Computed values

Calculations on an O atom (bonded to 3 In and 1 Zn; 3.63 Å from the defect) at an O vacancy (charge +2; the missing O was bonded to 1 Ga and 3 Zn; nearest metals Zn at 2.1 Å, Zn at 2.6 Å, Zn at 2.7 Å, Ga at 2.9 Å and In at 3.5 Å) in amorphous InGaZnO4 with DFT (r2SCAN) (remark: not checked against measurements; a learned potential made the glass; without the cell's charged background, about 0.2 eV higher per unit of positive charge; with the core hole its sign may differ) yield a ΔE<sub>B</sub>(O 1s, initial state) with respect to the pristine-film O average of 0.04 eV and a change in the atom's initial-state O 1s binding energy on introducing the defect of 0.01 eV. With PBE0-D3(BJ)//ωB97X-D3(BJ), we obtain for gaseous Nb(NMe2)2⁻ (triplet, anion of: bis(dimethylamido)niobium) (remark: the singlet is spin-contaminated, so the true gap is probably about twice this) a S–T gap E<sub>singlet</sub> − E<sub>triplet</sub> (without ZPVE) of 0.29 eV. Calculations on F on O's site next to P on Si's site in alpha-quartz SiO2 in P3221 (charge -1, spin 1/2, about C1 symmetry, nucleus: P with 3 O at 1.62 to 1.74 Å and 1 Si at 2.47 Å, part of the defect and with the most spin) with r²SCAN on HSE06 geometries (remark: this charge is never the stable one) yield a net unpaired spin inside the atomic Voronoi polyhedron of 0.399 electrons. With optB88-vdW//rev-vdW-DF2, we obtain for the reaction CuO(iPr-amd)* → Cu(iPr-amd)* + O* on Cu(111) (iPr-amd: N,N'-diisopropylacetamidinate) (remark: the same calculation in rev-vdW-DF2 missed its lab check; the saddle has no imaginary mode on a rigid slab) an activation energy from the adsorbed reactant of 0.76 eV. Calculations on La-substituted Al<sub>0.67</sub>Sc<sub>0.33</sub>N in the layered hexagonal phase, kept flat, with La at 8.33% cation-site occupancy (epitaxial constraint: wurtzite-phase (0001), biaxial strain 0%, single quasirandom configuration, Al<sub>28</sub>Sc<sub>16</sub>La<sub>4</sub>N<sub>48</sub>) with DFT (PBEsol) (remark: not checked against measurements) yield an energy referenced to the wurtzite film of 262.2 meV per formula unit. With DFT (r2SCAN), we obtain for interfacial Mn at coincident Ru(0001)/TaN(0001) (WC type, Ta-terminated) (substitution at the most compressed Ru site, coverage one solute per 1.01 nm², 16 and 13 surface cells matched, relative rotation 13.9°, TaN strained 2.2% and 2.2%) (remark: not checked against measurements; an idealized interface, with no sites tried inside the TaN) a segregation energy relative to a substitutional site in bulk Ru (negative = favorable segregation) of -0.06 eV. With HSE06+rVV10 on r²SCAN+rVV10 geometries, we obtain for Ta adatom on a free-standing h-BN monolayer with a 21.8° 5-7 grain boundary with N-N bonds (remark: not checked against measurements; a trap on the path costs more to leave; from below, a trap on the path costs more to leave) an energy barrier for penetration through the sheet from above, measured from the landing site of 1.09 eV and an out-of-plane diffusion barrier across the sheet from the bottom side, from the landing site of 1.24 eV. Calculations on a Cl atom (in Cl3Hf; bonded to Hf) of the adsorbed product of the step O-H* + HfCl4 → O-HfCl3* + HCl on hydroxylated monoclinic HfO<sub>2</sub> (-111) facet with 2.3 terminal OH and 2.3 μ-OH groups per nm² (adsorbate coverage of 0.76 per nm²) with PBEsol ΔSCF on r²SCAN+rVV10 geometries (remark: its lab check passed, but had no case like this; the product may have lower forms) yield a Cl 2p3/2 core ionization energy (relative to the vacuum level of the surface with no adsorbate, calibrated using one experimental peak) of 203.80 eV. With ωB97M-V//ωB97X-D3(BJ), we obtain for gaseous Ga(CH2SiMe3)Cl2 (name: dichloro(trimethylsilylmethyl)gallium) (remark: not checked against measurements) an IP_ad of 9.44 eV, an adiabatic electron affinity (EA_a) of 1.24 eV and an anion VDE of 2.40 eV. Calculations on the reaction Sc(Me-amd)2* → Sc(CH3NC(CH3)NCH2)(Me-amd)* + H* on Al/Sc-terminated Al3Sc(111) (Me-amd: N,N'-dimethylacetamidinate) with rev-vdW-DF2 yield a length of the breaking C-H bond in the transition state of 1.79 Å, an absolute value of the transition-state imaginary frequency, frozen slab of 731 cm⁻¹, a net atomic Bader charges summed over the adsorbate in the transition state of -0.20 e and a ZPE(TS) − ZPE(reactant state) of -0.21 eV. Calculations on the reaction cyclo[CH2CH2CHCHCH]* → CpH* + H* on Si-terminated C54-TiSi2(111) with harmonic transition-state theory on RPBE//rev-vdW-DF2 yield a base-10 logarithm of the forward reaction rate constant in s⁻¹ at 200 °C of 6.1, a base-10 logarithm of the forward reaction rate constant in s⁻¹ at 300 °C of 7.3, a base-10 logarithm of the forward reaction rate constant in s⁻¹ at 400 °C of 8.1 and a log10 of the site-normalized backward rate constant in s⁻¹ at unit coverages, 300 °C of 10.4. With LAK on r²SCAN geometries, we obtain for a Ga atom (bonded to 4 O at 1.83 to 1.94 Å) in non-crystalline In-Ga oxide of metal composition In:Ga = 1:1 (pristine structure from quench run 1) (remark: such values missed their lab check; a learned potential made the glass) a ⁷¹Ga quadrupolar coupling constant C_Q of 12.9 MHz. With rev-vdW-DF2, we obtain for the solid phase of Ru(C<sub>6</sub>H<sub>4</sub>F<sub>3</sub>S)(C<sub>5</sub>H<sub>5</sub>) (P-1 phase, molecular solid, 2 formula units in each primitive cell) (remark: this method missed its lab check on differences between like compounds; this functional's sublimation energies depend on the pseudopotentials) an E<sub>sub</sub> (no ZPE or thermal corrections) of 96.3 kJ/mol, an enthalpy change on sublimation at 298 K of 90.5 kJ/mol, an intermolecular cohesive energy (molecules fixed in their crystal conformation) of 97.4 kJ/mol and an energy change upon gas-phase geometry optimization of a molecule extracted from the crystal of -1.1 kJ/mol. With HSE06-D3(BJ)//r²SCAN+rVV10, we obtain for the etch step *AlF2 + *O + HF(g) + H2O(g) → *AlF2-F + *O-H + H2O(g) (HF splitting its H-F bond over AlF2 and O, with H2O as the proton's relay) on a-Al<sub>2</sub>O<sub>3</sub> surface at a coverage of 7.2 F nm⁻² (starting site geometry: one Al bound to F (1.65 Å), F (1.72 Å), O (1.79 Å) and O (1.82 Å), cell area: 1.11 nm²) (remark: not checked against measurements; a higher saddle may lie on the way; one patch of a glass that a learned potential made; one site of one small amorphous model; other bonds change too; the barrier may be largely the molecule's release from another site; the saddle covers only a later part of the step; the saddle covers only part of the step; the surface is metastable, as it has a lower form) a reverse activation barrier measured from an intermediate state of 0.49 eV. Calculations on the reaction Ir(CH2CHCH2)(CO)3* + H* → Ir(CO)3* + CH3CHCH2* on Si-terminated IrSi(011) (axes b < a < c) with rev-vdW-DF2 (remark: a much lower path may exist; DFT didn't follow the whole path) yield a length of the breaking Ir-C bond in the transition state of 2.19 Å, a forming C-H bond distance at the TS of 3.23 Å, an absolute value of the transition-state imaginary frequency, frozen slab of 161 cm⁻¹, a net atomic Bader charges summed over the adsorbate in the transition state of -1.96 e and a ZPE(TS) − ZPE(reactant state) of -0.03 eV. With r²SCAN+rVV10, we obtain for vacant O site near the boundary between non-crystalline SiO<sub>2</sub> and non-crystalline InGaZnO<sub>4</sub> (3.1 Å into the amorphous InGaZnO4 from interface 2, total charge 0, reaction: the O vacancy + H2 → 2 H on its cations) (remark: one path at one site in one model; an end point may not be fully relaxed; more than one step, with one saddle converged; the path dips below its end; not checked against measurements) a reverse reaction barrier of 1.04 eV. With hybrid DFT (HSE06), we obtain for La on Zr's site in a stack of monoclinic ZrO2(010) between TiN(001) electrodes with 5.5 more O per nm² (5.9 Å from the electrode's outer plane at interface 1, in the monoclinic ZrO2, at a site bonded to 7 O, 9.2×10¹³ per cm²) (remark: one site in one model; a hybrid's energy for a metal is a doubtful reference; not checked against measurements) an E<sub>form</sub> at the electrode E<sub>F</sub> vs. dhcp La and hcp Zr of 1.17 eV. Calculations on a vacant O site with H and F introduced, near the interface of amorphous Al<sub>2</sub>O<sub>3</sub> on amorphous InGaZnO<sub>4</sub> (0.7 Å into the a-InGaZnO<sub>4</sub> from interface 2) with DFT (r2SCAN) (remark: one site in one model; one charge is only metastable; an unsure charge correction; the same calculation in HSE06 missed its lab check) yield a (+2/0) charge transition level above the VBM of amorphous InGaZnO<sub>4</sub> of 2.59 eV. With hybrid DFT (HSE06), we obtain for an in-plane V_S–V_S divacancy in free-standing monolayer 1T-PtS<sub>2</sub> (remark: may be a broken-symmetry spin state; such sites, shapes and spins missed their lab check) a total magnetic moment (spin only) in charge state -2 of 0.0 Bohr magnetons. Calculations on gaseous SnCl4(py) (name: tetrachloro(pyridine)tin) with binary-encounter-Bethe (BEB) theory on Hartree-Fock orbitals with an ωB97M-V threshold (remark: not checked against measurements) yield a total ionisation cross section σ<sub>ion</sub> for 12 eV electrons of 0.266 Å², a total ionisation cross section σ<sub>ion</sub> for 15 eV electrons of 3.05 Å², a total ionisation cross section σ<sub>ion</sub> for 20 eV electrons of 8.96 Å², a total ionisation cross section σ<sub>ion</sub> for 30 eV electrons of 17.5 Å², a total ionisation cross section σ<sub>ion</sub> for 50 eV electrons of 24.7 Å² and a total ionisation cross section σ<sub>ion</sub> for 70 eV electrons of 26.2 Å². With TASK, we obtain for amorphous oxide of indium and gallium, metal atomic ratio 2:1 (remark: a learned potential made the glass; not checked against measurements) a mean m*<sub>e</sub> (electron effective mass) of 0.264 m0. With DFT (r2SCAN), we obtain for the point defect P<sub>Al</sub> in wurtzite AlN (most favourable atomic arrangement for each defect charge) (remark: not checked against measurements) a relaxation volume in charge state 0 of 3.9 Å3, a rate of change of formation energy with (001) in-plane biaxial tensile strain at charge 0 of 90 meV/% and a strain derivative of the defect formation energy under uniaxial tension along [100], charge state 0 of 32 meV/%. With PBE0-D3(BJ), we obtain for gaseous ZnMe(OCH2CF3) an electric dipole moment of 1.83 D, an E(HOMO) of -7.88 eV, a theoretical HOMO/LUMO gap, ΔE<sub>H</sub>-L of 7.29 eV, a vibrational zero-point energy of 217.4 kJ/mol, a S°(298 K) of 422 J/(mol K) and a wavenumber of the strongest IR-active mode in the harmonic approximation of 1204 cm⁻¹. Calculations on the gas-phase dissociative ionization e⁻ + BH3(NMe3) → BH2(NMe3) + H⁺ + 2 e⁻ with ωB97M-V//ωB97X-D3(BJ) (remark: not checked against measurements) yield a 0 K thermochemical limit for the reaction of 17.84 eV.